DFT results

Within PBEsol, a neutral Sn vacancy (2-fold site) in CaFeSn3 in I4mm (25-atom cell, from the pure elements) is found to have a formation enthalpy of 1.0 eV. Within PBEsol, a neutral Vac_{S} center in Ba2Fe2OS2F2 in No. 139 (36-atom cell, from the pure elements) is found to have a formation enthalpy of 2.5 eV. A neutral Mg_{In} center (4-fold site) in MgSnIn4Se8 in No. 160 (28-atom cell, from the pure elements) was studied in optPBE-vdW (remark: doubtful: it includes the strain energy of another functional's geometry), where its formation enthalpy equals -1.8 eV. Within r2SCAN, a neutral Ir vacancy (site 3 of 4) in W2Ir9Pt in P4/mmm (48-atom cell, from the pure elements) is found to have a formation enthalpy of 2.8 eV. A neutral Vac_{Al} center (site 3 of 3) in Mg5Al9 in No. 166 (56-atom cell, Mg-rich) was studied in BLYP (remark: doubtful: it includes the strain energy of another functional's geometry), where its formation enthalpy equals -0.1 eV. A neutral Cu_{i} center in BaSrGa4O8 in No. 44 (28-atom cell, from the pure elements) was studied in HSE06 (remark: doubtful: it includes the strain energy of another functional's geometry), where its formation enthalpy equals 3.1 eV. Within r2SCAN+SOC, a neutral Ir_{Cu} center in Ir7Cu in No. 225 (32-atom cell, Ir-rich) is found to have a formation enthalpy of -0.2 eV. A neutral Vac_{In} center (site 5 of 5) in In5GaP3As3 in No. 8 (36-atom cell, from the pure elements) was studied in SevenNet-l3i5 (machine-learned potential), where its formation enthalpy equals 2.3 eV. Within HSE06, a neutral Vac_{Al} center (next to 4 Cu) in Pt3Cu2Al10 in No. 139 (30-atom cell, from the pure elements) (remark: doubtful: it includes the strain energy of another functional's geometry) is found to have a formation enthalpy of 2.2 eV. Within PBEsol, a neutral N_{i} center in La2RhSi3 in No. 191 (24-atom cell, from the pure elements) is found to have a formation enthalpy of -0.3 eV. A neutral Vac_{O} center in SrMnTeO6 in No. 149 (27-atom cell, from the pure elements) was studied in LDA (remark: doubtful: it includes the strain energy of another functional's geometry), where its formation enthalpy equals 3.4 eV. A neutral In_{Ga} center (next to 2 As and 2 Sb) in In5Ga2AsSb6 in No. 1 (28-atom cell, from the pure elements) was studied in r2SCAN, where its formation enthalpy equals -0.2 eV. A neutral Vac_{Hf} center in HfPt2Si2 in No. 139 (25-atom cell, from the pure elements) was studied in AM05 (remark: doubtful: it includes the strain energy of another functional's geometry), where its formation enthalpy equals 2.6 eV. A neutral Hg-on-Zn antisite (site 4 of 5) in HgZn5S6 in P3m1 (48-atom cell, from the pure elements) was studied in HSE06 (remark: doubtful: it includes the strain energy of another functional's geometry), where its formation enthalpy equals 1.8 eV. Within HSE06, a neutral Vac_{Al} center in aluminate sodalite Cd4Al6O12S (46-atom cell, from the pure elements) (remark: doubtful: it includes the strain energy of another functional's geometry) is found to have a formation enthalpy of 14.2 eV. A neutral Vac_{Sn} center in Cu4In3Sn in No. 25 (32-atom cell, from the pure elements) was studied in HSE06 (remark: doubtful: it includes the strain energy of another functional's geometry), where its formation enthalpy equals 1.1 eV. Within r2SCAN, a neutral Zn-on-Cd antisite (site 1 of 6) in Cd6ZnS2Se5 in R3m (42-atom cell, from the pure elements) is found to have a formation enthalpy of -0.2 eV. A neutral H_{i} center in Cd2Zn3STe4 in No. 8 (40-atom cell, from the pure elements) was studied in r2SCAN+D4, where its formation enthalpy equals 1.1 eV. Within PBEsol, a neutral Li_{i} center in Ga3AlP2As2 in No. 6 (32-atom cell, from the pure elements) is found to have a formation enthalpy of 0.5 eV. Within optPBE-vdW, a neutral Ru vacancy in RuOsSe4 in P2/m (24-atom cell, from the pure elements) is found to have a formation enthalpy of 1.7 eV. Within PBEsol, a neutral Al_{i} center in GaAl6P2As5 in No. 44 (28-atom cell, from the pure elements) is found to have a formation enthalpy of 2.7 eV. A neutral Vac_{Fe} center (next to 8 Fe, 2 Ge and 2 Si) in Fe6GeSi in No. 123 (32-atom cell, from the pure elements) was studied in PBEsol, where its formation enthalpy equals 1.3 eV. Within r2SCAN, a neutral Vac_{Ba} center in Ba2Ag2AsSb in No. 187 (24-atom cell, from the pure elements) (remark: doubtful) is found to have a formation enthalpy of 4.2 eV. Within PET-MAD-S 1.6 (machine-learned potential), a neutral H_{i} center in Sc6RuP2 in No. 157 (27-atom cell, from the pure elements) is found to have a formation enthalpy of -0.5 eV. Within r2SCAN, a neutral Vac_{O} center in LiO in No. 136 (32-atom cell, Li-rich) is found to have a formation enthalpy of -2.3 eV. Within rVV10, a neutral Mn_{V} center in V2MnBr6 in No. 12 (27-atom cell, from the pure elements) (remark: not the ground state) is found to have a formation enthalpy of 0.3 eV. A neutral C_{i} center in Rh3IrGe4 in No. 6 (32-atom cell, from the pure elements) was studied in PBEsol, where its formation enthalpy equals 2.1 eV. A neutral Vac_{Bi} center in Li2MgCdBi2 in No. 115 (24-atom cell, from the pure elements) was studied in HSE06 (remark: doubtful: it includes the strain energy of another functional's geometry), where its formation enthalpy equals 2.5 eV. A neutral Vac_{In} center (site 1 of 5) in In5GaP2Sb4 in No. 8 (24-atom cell, from the pure elements) was studied in r2SCAN, where its formation enthalpy equals 2.8 eV. A neutral P-on-Al antisite (site 1 of 4) in Al7PSb6 in I-4m2 (28-atom cell, from the pure elements) was studied in r2SCAN, where its formation enthalpy equals 2.2 eV. A neutral Vac_{Zn} center in La2Zn2Al3 in No. 11 (28-atom cell, from the pure elements) was studied in r2SCAN, where its formation enthalpy equals 1.5 eV. A neutral Vac_{Se} center in Y3SeS2 in No. 164 (24-atom cell, from the pure elements) was studied in LAK (remark: doubtful: it includes the strain energy of another functional's geometry), where its formation enthalpy equals 3.6 eV.